compound  symmetry  theory  result
AsPoBr  P3m1  r²SCAN+rVV10 shifted to the HSE06 gap  refractive index at long wavelengths 4.23; electronic permittivity 17.9; refractive index at 589 nm 5.26; birefringence at long wavelengths 0.272; birefringence at 589 nm 0.705; onset of direct absorption at 1 per μm 0.57 eV
Fe2Ag5F12  C2/m  r²SCAN+U  mean spins with what they induce (Fe) 5 μB